Computed values

When the band of the Si-Si stretch of SiH3 bonded to Si (mixed with the motion of the slab's own bonds; one mode per cell) at the reacting site after the step Si2H6(g) → SiH3* + SiH3* (at the two atoms of one dimer (bare Si and bare Ge)) on otherwise H-passivated Si(001)-(2×1) surface (A_cell = 2.4 nm²) is calculated with rev-vdW-DF2 (remark: the product may have lower forms), the harmonic frequency ω is 446 cm⁻¹. When B on Si's site next to a vacancy of O in α-quartz SiO2 (space group P3221) (charge 0, C1 symmetry, local vibrational mode: the highest of 4, mainly a stretch of O-B) is calculated with r²SCAN (remark: its lab check passed, but had no case like this), the harmonic frequency ω is 1363 cm⁻¹, the harmonic vibrational frequency with the defect's ¹¹B replaced by ¹⁰B is 1400 cm⁻¹ and the harmonic wavenumber after ¹⁶O → ¹⁸O isotopic substitution of one oxygen atom 1.36 Å from the defect's boron is 1345 cm⁻¹.